Calculated properties

| formula | space group | case | method | DOS within ~0.4 eV of E_F [states/eV per atom] |
|---|---|---|---|---|
| Hf₂Zr₂N₃ | No. 2 | neutral vacancy on the zirconium sublattice, supercell of 28 atoms | HSE06 hybrid DFT | 0.276 |